Calculated properties

| Crystal | Case | Functional | Result |
|---|---|---|---|
| gaseous CH2OH | name: hydroxymethyl radical | ωB97X-D3(BJ) | net charge on the CH2 group from Hirshfeld population analysis 0.01 e; net charge on the OH group from Hirshfeld population analysis -0.01 e; spin population (Hirshfeld) of the CH2 moiety 0.80; spin population (Hirshfeld) of the OH moiety 0.20 |
| gaseous CH2CN⁺ | singlet, cation of: cyanomethyl radical | ωB97X-D3(BJ) | net charge on the CH2 group from Hirshfeld population analysis 0.70 e; q_Hirshfeld of the C atom not bonded to H 0.19 e; Hirshfeld partial charge on nitrogen 0.10 e |